{"formula": "rutile-type TiO₂–ZrO₂ superlattice with (110) interfaces", "case": "2 and 1 cation planes in turn, stress-free, space group P-1, the ideal rutile cell's axes a ≤ b, single domain at 0 K and fixed strain", "xc": "r²SCAN+rVV10 with PBEsol's Born charges and ε∞", "remark": "this method missed its lab check; the rutile cell can't hold a distortion that may lower it; undoped rutile TiO2 comes out much too soft", "smallest principal value of the zero-frequency dielectric tensor": 25.9, "median eigenvalue of the static permittivity tensor ε_s": 73.1, "static dielectric constant ε_s (largest principal component)": 115}
{"formula": "pair of adjacent S vacancies in the same atomic plane of a freestanding 2H-MoS₂ monolayer", "xc": "HSE06 hybrid DFT", "charge state with the lowest formation energy at midgap E_F [e]": 0.00, "maximum stable defect charge q_max [e]": 0.00, "stable charge state, min. [e]": -1}
{"formula": "h-BN", "sg": "P63/mmc", "case": "W on B's site", "xc": "r²SCAN+rVV10", "remark": "the spin is unsure", "unpaired electron count at charge +2": 1, "unpaired electron count at charge +1": 2, "unpaired electron count at charge 0": 1, "unpaired electron count at charge -1": 0.0, "unpaired electron count at charge -2": 1, "local magnetic moment on the W atom in charge state +2, within its PAW sphere [Bohr magnetons]": 0.80}
{"formula": "Si", "sg": "#227", "case": "periodically ordered alloy containing 1 Ge_Si per 8 Si lattice sites, neutral Si7Ge cell of symmetry P-43m, in shear on (111) along [11-2], other stresses relaxed", "xc": "DFT (PBEsol)", "remark": "not checked against measurements; earlier instabilities weren't tested", "ideal shear strength (first maximum of the true stress) [GPa]": 6.45, "engineering shear strain at peak shear stress [%]": 28, "solute-induced relative change in the ideal shear strength (ISS) of the host [%]": -3.7}
{"formula": "amorphous SiO2 of ordinary density, built by bond switching", "case": "reaction Si-O + HF → Si-F + H-O of one molecule with one Si-O bond, at one 1.64 Å bond picked for a low transition state, with the attacked Si bonded to 4 O, and the leaving O to 2 Si at an angle of 129° to the bond", "xc": "PBE0-D3(BJ) on r²SCAN+rVV10 geometries", "remark": "the same calculation in r2SCAN+rVV10 missed its lab check on reaction energies; the glass is a bond-switching model", "overall reaction energy from the free gas molecule and guest-free glass to the product (negative if downhill) [eV]": -0.23}
{"formula": "Ru(0001) with a terrace Cl coverage of 4.0 nm⁻²", "case": "etch step *RuCl + *Cl → RuCl2(g) (the Ru is an adatom, and takes Cl from the terrace), 1.01 nm² cell", "xc": "RPBE//r²SCAN+rVV10", "remark": "not checked against measurements; a higher saddle may lie on the way; the open-shell product is less sure", "overall activation energy with desorption included, taken as the largest climb from any state to a later one [eV]": 3.43}
{"formula": "clean Si-Co-Si trilayer-terminated CoSi₂(111)", "case": "Cl atom (bonded to Al) of intact adsorbed AlCl3, coverage 0.91 per nm²", "xc": "r²SCAN+rVV10", "d_Cl-Al [Å]": 2.11, "perpendicular height above the outermost heavy atom of the adsorbate-free substrate [Å]": 3.3}
{"formula": "amorphous Ga₂O₃", "case": "O atom (bonded to 3 Ga at 1.82 to 2.20 Å), defect-free, quenched sample 4", "xc": "HSE06 on r²SCAN geometries", "remark": "such values missed their lab check; a learned potential made the glass", "¹⁷O QCC (C_Q) [MHz]": 5.81}
{"formula": "3C-SiC", "sg": "#216", "case": "barium atom occupying a carbon lattice site (Ba_C), charge +4, no free-carrier scattering, 1e20 defects/cm³", "xc": "HSE06 (partly with r²SCAN force constants) + T-matrix and Boltzmann transport", "remark": "the same calculation in r2SCAN missed its lab check on dopants that give free carriers; the defect's scattering is probably a little low; from a small supercell, whose images affect the defect strongly", "200 K lattice thermal conductivity [W/m-K]": 177, "400 K lattice thermal conductivity [W/m-K]": 129, "600 K lattice thermal conductivity [W/m-K]": 101}
{"formula": "diamond (Fd-3m) with N on 1.56% of the C sites (2.8×10²¹ cm⁻³)", "case": "periodic array of neutral dopants, at the undoped r2SCAN lattice, site symmetry 3m, no spin-orbit coupling", "xc": "HSE06 on r²SCAN geometries", "remark": "not checked against measurements", "shift of the lowest minority-spin VBM-derived level upon doping [eV]": -0.102, "share of the valence-band-edge spectral weight in its lowest-energy split component (minority spin) [%]": 66, "ΔE on doping, 2nd-lowest split VBM level (minority spin) [eV]": 0.189, "spectral weight of the next-to-lowest minority-spin level formed by the splitting of the top of the valence band [%]": 30}
{"formula": "TiN(001)/monoclinic HfO₂(010)/TiN(001) capacitor", "case": "O atom (bonded to 3 Hf at 2.06 to 2.25 Å and 1 La at 2.38 Å; bonded to the added La; 4.4 Å into the monoclinic HfO2(010) from the electrode's outer plane) at La on Hf's site (2.8 Å into the monoclinic HfO2(010) from the electrode's outer plane) in a stack", "xc": "r²SCAN ΔSCF", "remark": "atoms' shifts narrowly missed their lab check; one small model of the interface; the stack has a lower, rebuilt form", "ΔBE (O 1s, same atom, with defect minus without) [eV]": -0.38}
{"formula": "cubic diamond (C)", "case": "substitutional gold atom (Au_C), neutral, 3 unpaired electrons", "xc": "PBEsol (partly with r²SCAN force constants) + T-matrix", "remark": "not checked against measurements; leaves out scattering by the defect's spin or reorientation; from a small supercell, whose images affect the defect strongly", "phonon-scattering resonance frequency f_res [THz]": 4.5}
{"formula": "gaseous AlCl2(OMe)", "xc": "PBE0-D3(BJ)", "dipole moment of the molecule, μ [D]": 1.70, "HOMO level [eV]": -8.69, "calculated HOMO-LUMO separation [eV]": 7.54, "ZPE correction to the electronic energy [kJ mol⁻¹]": 119.7, "standard entropy S° at 298 K [J/(mol K)]": 363, "calculated harmonic wavenumber of the strongest IR absorption band [cm-1]": 1229}
{"formula": "β-Si3N4", "sg": "P63/m", "case": "Pt on Si's site, net spin 1 μB at charge -1 and 0 μB at charge -2", "xc": "DD-r²SCAN", "remark": "the spin is unsure; a lower electronic state was found; such values missed their lab check", "reorganization energy in charge state -1, from the optimized geometry of charge state -2 [eV]": 0.97, "Huang–Rhys factor in charge state -1, starting from the geometry of charge state -2": 31, "energy of the effective phonon mode at charge -1, 1D configuration coordinate for the -1/-2 transition [meV]": 26, "reorganization energy in charge state -2, from the optimized geometry of charge state -1 [eV]": 0.83, "Huang–Rhys factor in charge state -2, starting from the geometry of charge state -1": 29, "energy of the effective phonon mode at charge -2, 1D configuration coordinate for the -1/-2 transition [meV]": 23}
{"formula": "L12 YPt₃", "sg": "#221", "xc": "RPBE", "a-axis lattice constant [Å]": 4.153, "lab value": "a = 4.075 Å (ordered Cu3Au type)"}
{"formula": "oxygen vacancy near the HfO₂/Si(001) interface", "case": "1.0 Å into the amorphous HfO2 from interface 2, the lower (001) face of Si against HfO2, at a site bonded to 1 Hf + 1 Si", "xc": "HSE06 hybrid DFT", "remark": "one site in one model; this method missed its lab check", "a_iso (29Si, atom with the most spin, q = +1) [MHz]": -205.2}